Calculated properties

- In-Ga-O in the amorphous phase (In:Ga at. ratio 1:2), O atom (bonded to 3 Ga; 3.49 Å from the defect) at an O vacancy (charge +2; the missing O was bonded to 2 Ga; nearest metals Ga at 1.9 Å, Ga at 2.7 Å, Ga at 2.8 Å, In at 2.8 Å and Ga at 3.1 Å): HSE06 on r2SCAN geometries (remark: such values missed their lab check; a learned potential made the glass) ¹⁷O C_Q 4.10 MHz
- wurtzite AlN, sulfur-zirconium pair (S_N–Zr_Al), charge 0, spin 1, about C3v symmetry, nucleus: Al with 4 N at 1.83 to 1.91 Å, 3.2 Å from the atom with the most spin, mean of 6 alike: r2SCAN on HSE06 geometries (remark: the sign means little, as η is near 1) ²⁷Al nuclear quadrupole coupling constant (NQCC) -3.69 MHz
- β-Ga2O3, calcium-gallium pair (Ca_Ga–Ga_i), charge +1, spin 1/2, on the Ga site with 6 O at a mean 2.00 Å, about C1 symmetry, nucleus: O with 4 Ga at 1.90 to 2.11 Å, 2.92 Å from the atom with the most spin: PBEsol on HSE06 geometries (remark: this charge is never the stable one) isotropic ¹⁷O HFCC -76.0 MHz, anisotropic ¹⁷O hyperfine coupling constant b (A∥ = a + 2b) -8.30 MHz, ¹⁷O quadrupole coupling constant -1.88 MHz, spin density integrated over the atom's Voronoi cell 0.063 electrons
- complex of one nitrogen vacancy and 2 fluorine atoms near the interface of SiO2 on the polar surfaces of GaN, 1.3 Å into the GaN from interface 1, the Ga face, (0001), of GaN against SiO2: HISS (remark: one site in one model; the defect moves or rebonds away from this site; includes a wider rearrangement of the stack; not checked against measurements) EB (positive = exothermic binding) from 2 atomic F, same charge 0 on both sides of the reaction 8.92 eV, EB (positive = exothermic binding) from 2 atomic F, same charge -1 on both sides of the reaction 9.55 eV, binding energy relative to 2 free F atoms (positive if bound), Fermi level at the CBM of GaN 9.55 eV
- ScN (space group Fm-3m), (211) facet, 15.6 Å slab, relaxed in the 1×1 cell, cut between atomic planes 0.92 Å apart, with Sc and N outermost on both sides, for the N atom 1.21 Å below the outermost atom: r2SCAN meta-GGA (remark: may depend on the slab's thickness) atomic displacement along the outward surface normal from the bulk-truncated position 0.17 Å, in-plane shift Δr∥ from the bulk lattice site 0.18 Å, QTAIM atomic charge -1.78 e, closest N-Sc contact 2.071 Å
- amorphous InGaZnO_x (In/Ga/Zn molar ratio 2/1/3), O atom (bonded to 3 In and 1 Zn; 3.72 Å from the defect) at interstitial H (charge -1; as a hydroxyl; nearest metals Zn at 2.3 Å, Zn at 2.4 Å, Zn at 2.5 Å, Zn at 2.6 Å and In at 2.8 Å): r2SCAN meta-GGA (remark: not checked against measurements; a learned potential made the glass; metals trap two of the electrons, and in HSE06 such forms are almost never as stable as charge +1; includes a lasting rearrangement of the glass; without the cell's charged background, about 0.2 eV higher per unit of positive charge; with the core hole its sign may differ) initial-state oxygen 1s core-electron binding energy minus its mean value in the film without defects -0.22 eV, O 1s binding energy shift without final-state effects, relative to the same atom in the absence of the defect -0.03 eV
- antipolar orthorhombic (Pbca) ZrO2 with N on 3.12% of the anion sites and Cl on 3.12% of the anion sites, stress-free, Zr32O60N2Cl2 cell: DFT-LDA (remark: not checked against measurements) ΔE relative to the polar Pca2_1 phase -13.2 meV per formula unit
- GaAl3P4 (space group P-43m), carbon interstitial, an ordered alloy: r2SCAN with HSE06 band edges (remark: a lower state may be missing) (1+/0) thermodynamic transition level above the valence band edge 0.83 eV, (1+/0) thermodynamic transition level below the conduction band edge 1.48 eV
- the Σ9 (552)/(-1-12)[1-10] asymmetric tilt grain boundary in bcc Ta: r2SCAN meta-GGA (remark: not checked against measurements) work of cohesion of the perfect crystal across the grain-boundary planes 5.73 J/m²
- hydrogenated amorphous silicon carbon nitride (SiCN:H) with 21 at.% H (model composition Si46N32C26H28), reaction Si-N + H2 → Si-H + H-N of one molecule with one Si-N bond, at one 1.79 Å bond picked as typical, with the attacked Si bonded to 4 N, and the leaving N to 3 Si at angles of 115° and 124° to the bond, at the transition state: r2SCAN+rVV10 (remark: the glass is a bond-switching model) magnitude of the imaginary frequency with all other glass atoms fixed 1128 1/cm, distance between the attacked Si and the leaving N 2.10 Å, interatomic distance from the attacked Si center to the attacking H of the reacting molecule 1.71 Å, H(attacking)–H(transferred) distance 0.99 Å, distance between the leaving N and the transferred H 1.28 Å
- inward migration of atomic hydrogen at the (10-11) surface of ruthenium, the most weakly bound atom of an adsorbed layer of 10.6 H atoms/nm² (7 per cell), with the others left on the surface, from its most stable site up to 2.15 Å deep to that 2.15 to 4.3 Å deep: BEEF-vdW on rescaled rev-vdW-DF2 geometries (remark: not checked against measurements) Ea (overall, without ZPE) 0.68 eV
- amorphous In-Ga oxide (In:Ga = 1:1), Ga atom (with a share of the trapped electrons; neighbours O at 1.89 and 2.03 Å; H at 1.70 Å; nearest metal In at 2.64 Å; 1.53 Å from the defect) at an O vacancy holding one H (charge -1; as H on metal; the missing O was bonded to 3 In and 1 Ga; nearest metals Ga at 1.5 Å, In at 2.4 Å, In at 2.4 Å, In at 2.5 Å and Ga at 3.6 Å): LAK ΔSCF on r2SCAN geometries (remark: not checked against measurements; a learned potential made the glass; it may ionize in a larger cell; metals trap two of the electrons, and in HSE06 such forms are almost never as stable as charge +1; without the cell's charged background, about 0.2 eV higher per unit of positive charge) Ga 2p BE shift vs. mean Ga BE of the defect-free film -0.22 eV
- ferroelectric orthorhombic HfO2 (space group Pca21) with 3.12% of the anion sites occupied by S, stress-free, Hf32O62S2 cell, single domain, axis 1 the long one and 3 along the polarization as counted from fluorite: DFT (PBEsol) (remark: not checked against measurements) piezoelectric constant e33 -1.45 C/m2, piezoelectric constant e31 -1.34 C/m2, piezoelectric constant e32 -1.41 C/m2, piezoelectric constant e15 -0.19 C/m2, piezoelectric constant e24 0.70 C/m2
- hydroxylated α-Al2O3(0001) slab carrying 15.3 bridging OH groups per square nanometer of surface, surface O atom (bonded to 2 Al, and to Ti of the adsorbate; level with the adsorbate-free surface's top heavy atom; one of 3 alike) beside the adsorbed product of the step O-H* + (O)2TiCl2* → (O)3TiCl* + HCl (earlier: TiCl4 binds at O-H and loses Cl as HCl, then the grafted group loses Cl as HCl to another O-H), coverage 0.73 per nm²: r2SCAN on r2SCAN+rVV10 geometries (remark: the product may have lower forms) Q_Bader of O (ground state) -1.36 e, Bader charge of O with the core hole (hole charge included) -0.83 e, range of initial-state O 1s core-level shifts among like atoms (max − min) 0.09 eV
- ZrSiO4 (space group I41/amd), Al on Si's site next to Y on Zr's site, charge -1, spin 1/2, about Cs symmetry, nucleus: Si with 4 O at 1.61 to 1.63 Å, 4.02 Å from the atom with the most spin: DD-PBE0 on HSE06 geometries (remark: the isotropic part lacks core polarization) ²⁹Si isotropic hyperfine coupling constant 0.69 MHz, ²⁹Si anisotropic HFCC A_aniso (A∥ = A_iso + 2A_aniso) -0.21 MHz
- antimony-doped wurtzite AlN (4.17% of cation sites), stress-free, one quasi-random Al46Sb2N48 cell: r2SCAN+rVV10 (remark: the same calculation in HSE06 missed its lab check) calculated band gap (counting any defect levels) 2.41 eV
- CH3C* → CH3* + C* on Al/Cu-terminated θ-CuAl2(101): RPBE//rev-vdW-DF2 (remark: not checked against measurements; the surface itself rearranges) energy of reaction with all species adsorbed separately 0.09 eV
- amorphous InGaZnO_x (In/Ga/Zn molar ratio 3/1/1), In atom (bonded to 5 O; 3.71 Å from the defect) at an O vacancy holding one H (charge +1; as H on metal; the missing O was bonded to 3 In; nearest metals In at 2.0 Å, In at 2.1 Å, In at 2.3 Å, Zn at 2.8 Å and Ga at 3.3 Å): HSE06 on r2SCAN geometries (remark: such values missed their lab check, which had only other elements; a learned potential made the glass; includes a lasting rearrangement of the glass) C_Q(¹¹⁵In) 253 MHz
- amorphous InGaZnO_x (In/Ga/Zn molar ratio 10/1/1), Ga atom (bonded to 4 O; 2.89 Å from the defect) at an O vacancy holding two H (charge 0; as two H on metals; the missing O was bonded to 2 In and 1 Ga; nearest metals In at 1.8 Å, In at 2.1 Å, Ga at 2.9 Å, In at 3.2 Å and In at 3.5 Å): HSE06 on r2SCAN geometries (remark: such values missed their lab check; a learned potential made the glass) ⁷¹Ga quadrupole coupling constant (C_Q) 21.9 MHz
- otherwise H-terminated Ge(001)-(2×1), reaction I* + H* → HI(g) (recombinative desorption) at neighbouring atoms of two dimers in one row (Ge-I and Sn-H), 2.56 nm² cell: HSE06-D3(BJ)//r2SCAN+rVV10 (remark: r2SCAN+rVV10 missed its lab check on barriers; no saddle was found) forward reaction barrier, Ea,fwd 2.37 eV
- low quartz (SiO2), tin-sodium pair (Sn_Si–Na_i), in its lowest form at each charge: DD-r2SCAN (remark: depends on the cell's size; not checked against measurements) ∂(ε(+1/0) − E_VBM)/∂P 105 meV/GPa, pressure coefficient of the (+1/0) transition level relative to the conduction band, as depth below the CBM 24 meV/GPa
- amorphous Si40O40N18C10H14 cell representing SiOCN with 11 at.% H, reaction Si-C + H2S → Si-SH + H-C of one molecule with one Si-C bond, lowest found in a search over such bonds: r2SCAN on r2SCAN+rVV10 geometries (remark: the same calculation in r2SCAN+rVV10 missed its lab check on reaction energies; the glass is a bond-switching model; includes a lasting rearrangement of the glass) ΔE_rxn (vs. free molecule + empty glass, negative = favourable) -2.16 eV
- Ag (space group Fm-3m), vacancy-assisted lanthanum migration, on Ag's site, paired with a vacancy of Ag: PBEsol on r2SCAN geometries (remark: the same calculation in r2SCAN missed its lab check on differences between solutes) intrinsic diffusion activation energy (equilibrium vacancies) 1.29 eV, extrinsic diffusion activation energy (fixed vacancy concentration) 0.30 eV
- gaseous SiH2Br2, name: dibromosilane: binary-encounter-Bethe (BEB) theory on Hartree-Fock orbitals with an ωB97M-V threshold (remark: this method missed its lab check) total electron ionization (EI) cross-section maximum 11.4 Å²